Relaxed structures from a DFT study of these cases:
- a Si vacancy with added H near the interface of HfO2/SiO2 on Si(001)
- a Si vacancy near the interface of HfO2/SiO2 on Si(001)

They can include metastable forms and reference structures, such as a clean host or a free molecule. Learned potentials proposed many of the starting structures, and made any amorphous part.

A periodic cell (H5Hf33O130Si121, charge -2, net moment 1 μB), relaxed in r2SCAN:
289
Lattice="10.8885 0 0 0 10.8885 0 1.0762 -0.3654 37.9438" pbc="T T T"
O 2.852 2.735 0.098
O 8.316 8.116 0.155
Si 4.032 3.858 0.277
Si 9.46 9.272 0.254
Si 1.595 1.738 0.411
Si 2.002 7.053 0.373
Si 4.099 9.39 0.412
Si 7.2 6.978 0.489
Si 7.508 1.804 0.565
Si 9.179 3.583 0.597
Si 0.238 8.152 1.535
Si 2.824 0.056 1.609
Si 5.67 2.787 1.64
Si 8.48 0.022 1.705
Si 3.027 5.465 1.711
Si 5.631 8.199 1.735
Si 0.102 2.77 1.844
Si 8.306 5.392 1.789
Si 4.268 1.389 2.969
Si 9.78 6.801 2.996
Si 1.524 9.536 2.996
Si 7.03 9.579 3.043
Si 6.922 4.108 3.15
Si 1.56 4.162 3.068
Si 4.341 6.805 3.123
Si 9.78 1.298 3.186
Si 5.626 0.04 4.378
Si 2.923 2.742 4.379
Si 8.343 2.71 4.434
Si 0.212 5.495 4.438
Si 2.908 8.191 4.382
Si 8.398 8.174 4.371
Si 5.641 5.469 4.534
Si 0.248 10.841 4.493
Si 1.592 1.377 5.791
Si 6.979 1.369 5.788
Si 4.246 4.084 5.807
Si 9.727 4.097 5.771
Si 1.564 6.849 5.787
Si 7.05 6.845 5.806
Si 9.727 9.505 5.805
Si 4.276 9.556 5.751
Si 8.358 0.004 7.135
Si 5.632 2.733 7.148
Si 11.082 2.73 7.14
Si 2.902 5.475 7.144
Si 5.652 8.213 7.13
Si 2.937 0.017 7.157
Si 8.39 5.457 7.163
Si 11.088 8.164 7.174
Si 4.298 1.37 8.519
Si 9.694 1.38 8.513
Si 1.555 4.104 8.498
Si 7 4.098 8.498
Si 4.29 6.833 8.483
Si 1.556 9.536 8.518
Si 7.01 9.559 8.522
Si 9.739 6.813 8.553
Si 2.982 2.801 9.843
Si 5.616 5.446 9.841
Si 11.055 -0.001 9.861
Si 5.685 0.05 9.895
Si 8.261 2.678 9.9
Si 11.089 5.429 9.899
Si 2.941 8.178 9.873
Si 8.355 8.187 9.898
Si 1.607 1.375 11.097
Si 9.665 4.054 11.194
Si 1.6 6.787 11.24
Si 6.971 6.801 11.22
Si 4.339 9.544 11.211
Si 4.496 3.959 11.25
Si 9.663 9.58 11.297
Si 6.776 1.516 11.382
Si 11.083 2.656 12.435
Si 3.029 0.122 12.474
Si 3.069 5.409 12.543
Si 8.334 5.444 12.575
Si 5.682 8.182 12.637
Si 11.098 8.174 12.6
Si 8.223 0.065 12.699
H 6.175 3.146 13.644
Si 1.613 3.999 13.702
Si 1.688 9.594 13.739
Si 4.495 1.346 13.855
Si 9.795 1.325 13.926
Si 9.738 6.779 13.944
Si 4.259 6.866 14.022
Si 7.123 4.19 14.167
Si 6.987 9.511 14.168
Si 2.736 2.418 15.015
Si 11.036 5.175 15.063
Si 0.59 0.176 15.158
Si 8.844 2.998 15.238
Si 3.279 8.713 15.21
Si 5.027 10.379 15.238
Si 5.889 5.82 15.343
Si 8.255 7.881 15.455
O 1.59 1.387 15.615
O 10.007 4.057 15.764
O 7.02 6.888 15.85
H 0.927 5.857 16.126
O 3.115 3.276 16.378
O 8.279 2.187 16.558
O 11.226 10.251 16.582
O 5.121 5.445 16.745
O 2.483 8.595 16.695
H 5.316 10.727 16.667
O 8.956 8.119 16.951
Si 1.308 9.347 17.529
Si 2.634 3.353 17.908
O 6.528 3.578 17.889
Si 7.904 2.735 18.02
O 10.073 5.922 17.992
O 1.116 3.968 18.08
Si 5.334 4.648 18.111
Si 9.816 7.513 18.182
O 11.243 8.263 18.274
O 2.713 1.883 18.566
O 9.257 3.487 18.561
O 3.86 4.177 18.627
Si 10.552 4.5 18.625
O 2.004 10.237 18.706
O 7.465 1.538 18.998
O 5.947 5.565 19.311
Si 2.1 0.747 19.507
O 9.019 7.725 19.629
O 0.598 1.272 19.886
O 6.692 10.08 19.984
O 10.772 4.763 20.211
Si 7.558 0.555 20.253
O 9.153 0.256 20.438
Si 6.393 5.178 20.811
O 2.953 0.588 20.877
Si 10.419 1.034 21.041
O 7.843 4.538 21.105
Si 9.212 7.982 21.215
Hf 6.015 8.794 21.289
O 5.299 4.142 21.457
O 6.38 6.65 21.523
O 10.369 8.953 21.6
O 7.111 1.206 21.657
O 3.27 5.755 21.675
Hf 9.75 4.471 21.793
O 10.054 2.418 21.891
O 4.163 8.232 21.896
O 7.864 8.554 22.043
O 9.345 6.579 22.087
O 2.852 3.147 22.176
Si 3.901 4.359 22.2
O 1.562 7.695 22.152
O 11.066 0.283 22.331
Si 3.026 7.184 22.373
O 5.433 10.256 22.569
Hf 3.156 1.037 22.782
O 11.299 4.812 23.146
Hf 0.705 9.237 23.119
Hf 7.59 6.623 23.322
O 2.598 9.956 23.285
Hf 6.6 0.842 23.531
O 4.926 1.951 23.564
O 1.597 1.814 23.741
O 6.473 5.001 23.83
Hf 10.443 1.544 23.941
O 3.852 4.589 23.862
O 8.421 1.986 24.008
O 8.865 4.866 23.959
O 3.353 7.202 24.049
O 5.89 7.606 24.049
Hf 4.453 9.19 24.115
Hf 1.852 3.825 24.175
Hf 10.433 6.036 24.723
O 11.467 7.834 24.657
O 10.64 10.608 24.73
O 8.729 7.455 24.782
O 6.22 10.142 24.897
Hf 7.511 3.605 25.01
Hf 5.047 5.925 24.99
O 3.723 0.339 25.051
O 11 3.072 25.257
O 6.587 1.673 25.543
O 1.381 5.485 25.464
Hf 4.537 2.203 25.691
O 2.712 3.019 25.913
O 5.594 4.016 25.95
Hf 2.159 7.321 26.008
O 3.719 8.771 26.024
O 6.7 6.282 26.33
O 3.76 6.026 26.511
O 8.602 9.78 26.52
O 9.796 6.004 26.603
Hf 6.805 -0.235 26.756
Hf 8.299 7.597 26.774
Hf 10.522 10.424 26.781
O 1.458 0.779 26.853
O 8.001 3.764 26.906
O 1.283 9.125 26.864
Hf 3.032 10.481 26.89
O 9.928 1.457 27.038
Hf 0.941 2.718 27.152
O 4.708 0.904 27.348
O 6.506 8.818 27.56
Hf 6.51 4.921 27.889
O 9.976 7.956 28.012
O 1.943 6.909 28.068
O 7.272 1.14 28.194
O 10.391 3.92 28.2
O 2.233 3.802 28.322
Hf 8.877 2.502 28.372
O 4.893 3.706 28.486
Hf 3.386 5.476 28.495
O 8.028 6.176 28.546
Hf 9.959 5.863 28.737
O 5.225 6.406 28.848
O 2.772 9.725 28.863
O 10.62 10.34 28.871
Hf 0.837 8.519 28.97
Hf 5.592 1.89 29.184
O 0.923 1.874 29.349
O 7.297 3.476 29.398
Hf 5.764 8.34 29.383
O 5.408 10.496 29.657
O 3.722 1.515 29.884
O 11.065 6.946 30.107
Hf 2.355 2.98 30.196
O 9.278 1.888 30.27
O 2.895 5.127 30.381
O 7.378 8.211 30.366
Hf 3.603 10.372 30.514
Hf 10.897 0.497 30.579
O 9.535 4.669 30.735
O 4.403 8.482 30.887
O 0.92 9.368 30.882
O 5.846 2.509 31.229
Hf 7.923 3.25 31.387
O 1.942 0.863 31.598
O 1.051 3.691 31.652
Si 7.708 8.408 31.934
Si 10.572 4.507 31.955
O 3.5 3.388 32.063
O 7.067 4.936 32.066
Hf 11.162 7.874 32.135
O 9.169 7.846 32.192
O 9.877 0.099 32.271
O 2.39 7.218 32.253
O 7.461 9.956 32.307
Si 4.829 2.604 32.506
Hf 2.508 5.189 32.459
O 7.802 1.71 32.615
O 11.232 5.819 32.615
O 3.203 9.842 32.695
O 6.499 7.595 32.753
Si 8.404 0.253 32.918
O 4.255 1.119 32.869
O 4.721 5.95 32.936
Si 2.74 0.481 32.987
Hf 4.05 7.958 32.954
O 9.752 3.599 33.058
Si 6.371 5.941 33.088
O 5.437 3.318 33.838
O 11.183 8.729 33.92
O 1.915 0.782 34.304
O 2.437 5.209 34.417
O 8.254 0.074 34.539
O 7.18 5.837 34.498
Si 9.973 3.444 34.724
O 3.408 7.625 34.806
O 11.5 2.887 35.05
O 8.774 2.517 35.238
O 9.247 7.471 35.22
O 3.476 2.543 35.302
O 9.629 4.921 35.269
Si 1.947 1.959 35.438
Si 5.104 2.802 35.372
Si 2.434 6.462 35.442
Si 10.742 8.147 35.356
O 6.188 1.571 35.505
Si 8.476 6.066 35.472
Si 7.801 1.247 35.558
O 11.811 6.984 35.704
O 5.431 3.812 36.604
O 10.799 9.228 36.591
O 1.856 1.27 36.895
O 2.857 5.898 36.901
O 7.853 6 36.965
O 8.152 0.79 37.051
H 5.82 9.594 37.139
H 10.731 3.63 37.202
O 4.095 7.889 37.863

A periodic cell (H5Hf33O130Si121, charge -1), relaxed in r2SCAN:
289
Lattice="10.8885 0 0 0 10.8885 0 1.0762 -0.3654 37.9438" pbc="T T T"
O 2.915 2.731 0.125
O 8.378 8.109 0.177
Si 4.09 3.861 0.285
Si 9.516 9.272 0.261
Si 1.65 1.74 0.422
Si 2.061 7.059 0.374
Si 4.164 9.391 0.422
Si 7.254 6.977 0.498
Si 7.568 1.801 0.566
Si 9.242 3.582 0.604
Si 0.304 8.159 1.545
Si 2.89 0.058 1.619
Si 8.545 0.026 1.716
Si 5.739 2.787 1.654
Si 3.086 5.472 1.72
Si 8.37 5.391 1.795
Si 5.695 8.204 1.751
Si 0.164 2.775 1.859
Si 4.338 1.388 2.983
Si 9.849 6.799 3.001
Si 1.598 9.536 3.009
Si 1.625 4.167 3.082
Si 4.406 6.809 3.137
Si 7.098 9.581 3.056
Si 9.852 1.298 3.201
Si 7.003 4.102 3.167
Si 5.701 0.043 4.398
Si 2.998 2.75 4.389
Si 2.983 8.199 4.407
Si 8.471 8.172 4.375
Si 0.331 -0.041 4.505
Si 8.437 2.717 4.465
Si 0.282 5.503 4.456
Si 5.711 5.46 4.535
Si 1.687 1.38 5.807
Si 7.054 1.383 5.8
Si 4.315 4.093 5.826
Si 9.835 4.096 5.82
Si 7.129 6.822 5.799
Si 1.637 6.852 5.806
Si 9.806 9.505 5.801
Si 4.357 9.562 5.785
Si 8.449 0.018 7.119
Si 5.734 8.175 7.124
Si 3.026 0.041 7.198
Si 5.699 2.742 7.164
Si 0.354 2.75 7.194
Si 8.46 5.449 7.183
Si 2.979 5.484 7.176
Si 0.274 8.172 7.182
Si 9.822 1.379 8.486
Si 7.048 4.101 8.529
Si 4.351 6.841 8.519
Si 9.825 6.799 8.55
Si 1.634 9.544 8.525
Si 7.115 9.519 8.458
Si 4.392 1.403 8.582
Si 1.729 4.114 8.62
Si 5.755 -0.058 9.813
Si 8.419 2.701 9.838
Si 0.28 0.026 9.871
Si 11.159 5.433 9.925
Si 5.711 5.499 9.899
Si 3.001 8.202 9.901
Si 8.464 8.207 9.865
Si 3.199 2.839 10.056
Si 7.137 1.224 11.171
Si 1.683 1.419 11.151
Si 9.692 4.099 11.217
Si 7.047 6.9 11.199
Si 4.38 9.588 11.246
Si 1.64 6.818 11.251
Si 9.797 9.55 11.266
Si 4.649 4.243 11.595
H 6.163 2.036 11.938
Si 11.068 2.655 12.442
Si 3.126 0.216 12.539
Si 8.252 5.449 12.555
Si 5.674 8.189 12.645
Si 11.173 8.201 12.604
Si 8.348 -0.112 12.706
Si 2.978 5.526 12.697
Si 6.54 4.045 13.654
Si 1.507 4.018 13.765
Si 1.698 9.703 13.755
Si 9.722 1.333 13.91
Si 9.688 6.848 13.852
Si 4.478 1.51 14.036
Si 4.198 6.994 14.103
Si 6.935 9.483 14.199
Si 8.388 2.964 14.943
Si 10.743 5.129 14.974
Si 2.632 2.465 15.097
Si 0.509 0.232 15.18
Si 5.789 5.715 15.223
Si 3.249 8.843 15.271
Si 5.042 10.473 15.307
O 9.461 4.143 15.396
Si 8.181 7.798 15.42
O 1.488 1.433 15.699
O 7.086 6.612 15.674
H 0.519 5.652 16.184
O 7.846 2.323 16.359
O 3.024 3.344 16.426
O 11.118 10.241 16.551
H 5.404 -0.135 16.732
O 5.149 5.301 16.679
O 2.425 8.654 16.724
O 8.814 8.057 16.938
Si 1.201 9.367 17.528
Si 7.755 2.703 17.923
Si 2.528 3.412 17.948
O 9.938 5.909 18.026
O 6.352 3.48 18.13
O 0.99 3.976 18.053
Si 5.239 4.651 18.134
Si 9.703 7.503 18.178
O 11.136 8.254 18.225
O 9.157 3.439 18.355
O 2.632 1.94 18.601
O 3.728 4.286 18.646
Si 10.413 4.465 18.597
O 1.865 10.284 18.696
O 7.527 1.397 18.84
O 5.862 5.636 19.281
Si 1.997 0.785 19.508
O 8.935 7.761 19.628
O 11.388 1.313 19.891
O 6.635 10.065 19.959
Si 7.501 0.547 20.198
O 10.624 4.654 20.186
O 9.078 0.24 20.499
Si 6.335 5.2 20.77
O 2.861 0.588 20.864
Si 10.346 1.038 21.064
O 7.78 4.541 21.055
Si 9.15 7.996 21.216
Hf 5.968 8.791 21.274
O 5.242 4.164 21.418
O 6.341 6.659 21.512
O 6.994 1.253 21.564
O 10.32 8.95 21.605
O 3.212 5.766 21.661
Hf 9.659 4.46 21.813
O 9.985 2.414 21.923
O 4.121 8.238 21.902
O 9.28 6.579 22.067
O 1.518 7.706 22.147
O 7.81 8.571 22.053
O 2.803 3.156 22.159
Si 3.851 4.371 22.177
O 11.03 0.288 22.335
Si 2.98 7.19 22.37
O 5.379 10.271 22.544
Hf 3.093 1.041 22.76
O 11.25 4.82 23.132
Hf 0.661 9.242 23.12
Hf 7.541 6.634 23.321
O 2.558 9.963 23.284
Hf 6.542 0.869 23.467
O 4.857 1.954 23.549
O 1.555 1.824 23.734
O 3.81 4.599 23.84
O 6.432 5.002 23.817
Hf 10.402 1.548 23.955
O 8.369 1.98 23.984
O 8.82 4.868 23.951
O 3.311 7.205 24.045
O 5.848 7.61 24.052
Hf 4.419 9.197 24.102
Hf 1.808 3.839 24.157
Hf 10.397 6.039 24.716
O 11.43 7.837 24.657
O 10.61 10.608 24.732
O 8.697 7.455 24.775
O 6.197 10.165 24.855
Hf 7.467 3.606 25.006
Hf 5.006 5.921 24.981
O 3.688 0.341 25.053
O 10.966 3.082 25.255
O 6.541 1.681 25.51
O 1.348 5.489 25.452
Hf 4.507 2.199 25.69
O 2.685 3.021 25.888
O 5.555 4.013 25.936
Hf 2.129 7.324 25.998
O 3.69 8.778 26.012
O 6.675 6.276 26.323
O 3.728 6.027 26.504
O 8.582 9.775 26.506
O 9.764 6.005 26.598
Hf 6.799 -0.23 26.717
O 1.436 0.781 26.849
Hf 8.276 7.59 26.768
Hf 10.501 10.423 26.783
O 7.969 3.759 26.898
O 1.262 9.127 26.862
Hf 3.003 10.479 26.892
O 9.904 1.456 27.026
Hf 0.923 2.723 27.147
O 4.666 0.909 27.34
O 6.466 8.84 27.54
Hf 6.49 4.923 27.891
O 9.954 7.956 28.007
O 1.919 6.909 28.062
O 7.241 1.145 28.163
O 10.368 3.92 28.192
O 2.222 3.805 28.313
Hf 8.856 2.5 28.366
O 4.886 3.69 28.476
Hf 3.362 5.485 28.491
O 8.007 6.178 28.546
Hf 9.94 5.865 28.738
O 5.207 6.41 28.839
O 2.762 9.722 28.858
O 10.605 10.341 28.871
Hf 11.707 8.52 28.969
Hf 5.581 1.884 29.196
O 0.915 1.879 29.349
O 7.288 3.477 29.399
Hf 5.754 8.351 29.378
O 5.393 10.504 29.658
O 3.712 1.515 29.891
O 11.05 6.948 30.104
Hf 2.35 2.985 30.195
O 9.263 1.88 30.259
O 2.888 5.127 30.378
O 7.371 8.227 30.359
Hf 3.585 10.371 30.516
Hf 10.892 0.5 30.578
O 9.537 4.664 30.741
O 4.398 8.485 30.882
O 0.923 9.369 30.877
O 5.849 2.502 31.233
Hf 7.923 3.25 31.388
O 1.937 0.863 31.607
O 1.057 3.692 31.658
Si 7.71 8.419 31.928
Si 10.577 4.508 31.96
O 3.51 3.395 32.062
O 7.076 4.934 32.077
Hf 11.166 7.876 32.136
O 9.173 7.86 32.184
O 9.881 0.103 32.272
O 2.398 7.218 32.254
O 7.462 9.965 32.31
Si 4.833 2.604 32.512
Hf 2.515 5.191 32.464
O 7.812 1.718 32.625
O 11.237 5.823 32.614
O 6.507 7.599 32.749
O 3.204 9.844 32.695
Si 8.41 0.258 32.923
O 4.255 1.123 32.877
O 4.733 5.954 32.945
Si 2.742 0.482 32.994
Hf 4.058 7.961 32.953
O 9.769 3.598 33.07
Si 6.384 5.947 33.096
O 5.452 3.313 33.843
O 11.201 8.724 33.924
O 1.933 0.785 34.322
O 2.448 5.213 34.422
O 8.271 0.075 34.544
O 7.199 5.85 34.506
Si 9.997 3.446 34.733
O 3.422 7.632 34.809
O 11.524 2.89 35.069
O 9.27 7.476 35.235
O 3.503 2.549 35.322
O 8.801 2.516 35.254
O 9.649 4.922 35.279
Si 5.132 2.803 35.38
Si 2.456 6.466 35.446
Si 10.767 8.147 35.364
O 6.216 1.573 35.523
Si 1.974 1.963 35.453
Si 8.498 6.07 35.478
Si 7.829 1.247 35.568
O 11.834 6.985 35.722
O 5.47 3.815 36.612
O 10.836 9.232 36.599
O 1.898 1.277 36.916
O 2.897 5.908 36.905
O 7.887 6.007 36.979
O 8.191 0.786 37.061
H 10.8 3.637 37.215
H 5.892 9.595 37.154
O 4.163 7.888 37.872

A periodic cell (H5Hf33O130Si121, charge -1), relaxed in r2SCAN:
289
Lattice="10.8885 0 0 0 10.8885 0 1.0762 -0.3654 37.9438" pbc="T T T"
O 2.813 2.732 0.111
O 8.275 8.116 0.164
Si 3.996 3.852 0.282
Si 9.423 9.266 0.257
Si 1.556 1.734 0.41
Si 1.962 7.045 0.375
Si 4.055 9.386 0.418
Si 7.162 6.973 0.486
Si 7.467 1.798 0.569
Si 9.136 3.578 0.604
Si 0.195 8.142 1.541
Si 2.779 0.051 1.613
Si 8.438 0.015 1.709
Si 5.625 2.779 1.651
Si 2.986 5.458 1.716
Si 5.589 8.191 1.734
Si 0.06 2.762 1.845
Si 8.262 5.388 1.794
Si 4.215 1.384 2.979
Si 9.733 6.797 3.002
Si 1.477 9.532 2.998
Si 6.983 9.572 3.045
Si 1.513 4.157 3.069
Si 4.297 6.801 3.125
Si 9.734 1.295 3.188
Si 6.876 4.107 3.157
Si 5.578 0.034 4.379
Si 2.863 2.733 4.389
Si 8.297 2.707 4.438
Si 0.163 5.487 4.439
Si 2.863 8.187 4.381
Si 8.348 8.168 4.378
Si 5.593 5.468 4.542
Si 0.196 10.834 4.496
Si 1.522 1.373 5.809
Si 6.931 1.363 5.787
Si 4.199 4.072 5.806
Si 9.677 4.093 5.777
Si 1.516 6.844 5.78
Si 7.002 6.844 5.822
Si 9.675 9.502 5.811
Si 4.226 9.553 5.752
Si 8.304 0.004 7.142
Si 5.588 2.725 7.149
Si 2.849 5.461 7.132
Si 5.602 8.222 7.142
Si 2.883 0.011 7.154
Si 10.998 2.719 7.169
Si 8.344 5.448 7.173
Si 11.039 8.156 7.168
Si 4.245 1.363 8.513
Si 1.497 4.099 8.49
Si 6.952 4.087 8.51
Si 4.233 6.825 8.462
Si 1.498 9.534 8.509
Si 6.966 9.569 8.542
Si 9.584 1.381 8.565
Si 9.693 6.811 8.554
Si 2.936 2.802 9.826
Si 5.576 5.463 9.821
Si 2.873 8.147 9.844
Si 5.607 0.042 9.916
Si 10.996 -0.002 9.852
Si 11.031 5.41 9.894
Si 8.316 8.188 9.902
Si 8.12 2.666 9.998
Si 1.564 1.368 11.069
Si 4.484 3.949 11.207
Si 9.614 4.035 11.203
Si 1.558 6.757 11.223
Si 6.944 6.79 11.218
Si 4.289 9.478 11.177
Si 9.622 9.584 11.296
Si 6.556 1.476 11.554
Si 2.97 0.059 12.403
Si 11.065 2.651 12.427
Si 3.07 5.406 12.523
Si 8.316 5.444 12.581
Si 5.668 8.175 12.63
Si 11.064 8.153 12.581
Si 8.2 0.068 12.737
H 6.214 3.173 13.645
Si 4.558 1.239 13.692
Si 1.607 4.006 13.67
Si 1.671 9.542 13.721
Si 9.814 1.325 13.941
Si 9.734 6.763 13.949
Si 4.263 6.854 14.017
Si 7.144 4.199 14.207
Si 7.007 9.478 14.172
Si 2.824 2.459 14.926
Si 0.647 0.169 15.128
Si 11.053 5.17 15.063
Si 3.282 8.702 15.195
Si 5.046 10.352 15.199
Si 8.868 2.988 15.258
Si 5.885 5.821 15.36
O 1.78 1.305 15.461
Si 8.264 7.86 15.469
O 10.032 4.051 15.771
O 7.021 6.882 15.866
H 0.957 5.863 16.108
O 3.163 3.254 16.331
H 5.276 -0.072 16.602
O 8.306 2.171 16.571
O 11.297 10.316 16.59
O 2.507 8.609 16.684
O 5.108 5.452 16.752
O 8.973 8.114 16.95
Si 1.341 9.365 17.533
Si 2.66 3.33 17.866
O 6.561 3.597 17.853
Si 7.927 2.743 18.026
O 1.145 3.958 18.036
O 10.116 5.925 17.983
Si 5.351 4.642 18.108
Si 9.842 7.513 18.18
O 11.26 8.279 18.246
O 2.713 1.851 18.501
O 9.286 3.494 18.551
O 3.882 4.136 18.604
Si 10.589 4.497 18.613
O 2.037 10.22 18.729
O 7.465 1.565 19.014
O 5.953 5.555 19.31
Si 2.123 0.749 19.499
O 9.047 7.726 19.622
O 0.623 1.279 19.878
O 6.707 10.096 19.987
O 10.815 4.752 20.197
Si 7.573 0.57 20.261
O 9.171 0.275 20.426
Si 6.411 5.184 20.812
O 2.987 0.618 20.862
Si 10.439 1.046 21.035
O 7.865 4.549 21.092
Si 9.233 7.992 21.21
Hf 6.032 8.809 21.295
O 5.318 4.149 21.46
O 6.399 6.661 21.511
O 10.388 8.968 21.589
O 7.129 1.213 21.668
O 3.291 5.769 21.662
Hf 9.776 4.484 21.781
O 10.072 2.429 21.885
O 4.179 8.245 21.889
O 7.885 8.564 22.037
O 9.367 6.588 22.078
O 1.579 7.707 22.144
O 2.868 3.16 22.174
Si 3.916 4.374 22.197
O 11.088 0.295 22.323
Si 3.043 7.196 22.365
O 5.436 10.276 22.573
Hf 3.17 1.05 22.774
O 11.316 4.822 23.139
Hf 0.721 9.246 23.114
Hf 7.609 6.632 23.314
O 2.615 9.97 23.278
Hf 6.605 0.855 23.54
O 4.925 1.961 23.579
O 1.616 1.825 23.736
O 6.492 5.014 23.824
Hf 10.459 1.554 23.936
O 3.862 4.609 23.855
O 8.884 4.872 23.948
O 8.435 1.992 24.01
O 3.368 7.216 24.043
O 5.907 7.618 24.04
Hf 4.466 9.198 24.114
Hf 1.868 3.838 24.172
Hf 10.446 6.043 24.722
O 11.482 7.84 24.651
O 10.651 10.617 24.721
O 8.743 7.459 24.779
O 6.237 10.153 24.896
Hf 7.532 3.617 25.008
Hf 5.063 5.935 24.984
O 3.736 0.347 25.059
O 11.017 3.079 25.252
O 6.602 1.679 25.547
O 1.395 5.491 25.462
Hf 4.56 2.208 25.714
O 2.736 3.02 25.9
O 5.61 4.02 25.933
Hf 2.173 7.327 26.003
O 3.731 8.782 26.021
O 6.711 6.286 26.328
O 3.775 6.032 26.504
O 8.619 9.777 26.517
O 9.804 6.006 26.599
Hf 6.837 -0.234 26.757
O 1.47 0.784 26.843
Hf 8.313 7.593 26.774
Hf 10.538 10.433 26.777
O 8.012 3.768 26.906
O 1.294 9.129 26.861
Hf 3.037 10.483 26.895
O 9.936 1.462 27.034
Hf 0.949 2.722 27.15
O 4.705 0.903 27.351
O 6.504 8.832 27.558
Hf 6.52 4.922 27.888
O 9.985 7.951 28.015
O 1.957 6.914 28.064
O 7.276 1.142 28.194
O 10.401 3.923 28.198
O 2.247 3.799 28.314
Hf 8.887 2.505 28.377
O 4.911 3.682 28.453
Hf 3.389 5.477 28.489
O 8.035 6.179 28.543
Hf 9.966 5.863 28.744
O 5.231 6.399 28.846
O 2.782 9.73 28.862
O 10.629 10.342 28.863
Hf 0.843 8.52 28.971
Hf 5.601 1.888 29.203
O 0.925 1.875 29.34
O 7.303 3.476 29.401
Hf 5.761 8.34 29.383
O 5.413 10.503 29.664
O 3.727 1.521 29.889
O 11.078 6.944 30.106
Hf 2.353 2.98 30.196
O 9.284 1.891 30.271
O 2.903 5.122 30.373
O 7.375 8.209 30.362
Hf 3.607 10.377 30.52
Hf 10.899 0.496 30.578
O 9.535 4.676 30.731
O 4.403 8.485 30.886
O 0.918 9.37 30.88
O 5.845 2.515 31.235
Hf 7.926 3.255 31.393
O 1.939 0.866 31.594
O 1.048 3.697 31.647
Si 7.705 8.406 31.932
Si 10.57 4.514 31.953
O 3.494 3.389 32.062
O 7.061 4.936 32.064
Hf 11.159 7.878 32.138
O 9.166 7.841 32.185
O 9.875 0.096 32.267
O 2.387 7.222 32.251
O 7.459 9.953 32.305
Si 4.823 2.607 32.509
Hf 2.508 5.194 32.456
O 7.801 1.708 32.61
O 11.229 5.824 32.615
O 6.494 7.594 32.749
O 3.197 9.845 32.694
Si 8.402 0.25 32.916
O 4.249 1.121 32.869
O 4.712 5.952 32.931
Si 2.733 0.483 32.987
Hf 4.044 7.961 32.959
O 9.742 3.604 33.052
Si 6.362 5.941 33.084
O 5.423 3.323 33.844
O 11.168 8.732 33.923
O 1.901 0.784 34.3
O 2.427 5.207 34.413
O 8.246 0.074 34.537
O 7.164 5.835 34.497
Si 9.958 3.446 34.72
O 3.398 7.621 34.808
O 11.484 2.889 35.05
O 8.756 2.519 35.232
O 9.229 7.469 35.223
O 3.46 2.539 35.306
O 9.614 4.921 35.267
Si 1.929 1.959 35.435
Si 5.087 2.8 35.374
Si 2.42 6.458 35.44
Si 10.725 8.145 35.357
O 6.172 1.569 35.501
Si 8.459 6.064 35.47
Si 7.786 1.248 35.552
O 11.797 6.984 35.701
O 5.407 3.802 36.615
O 10.774 9.221 36.598
O 1.827 1.268 36.892
O 2.831 5.89 36.902
O 8.127 0.794 37.05
O 7.831 5.993 36.962
H 5.776 9.594 37.147
H 10.683 3.621 37.206
O 4.048 7.888 37.874
